crystal  space group  functional  net magnetic moment [μB per atom]
FeMoTa6  I4/mmm  r2SCAN meta-GGA  0.00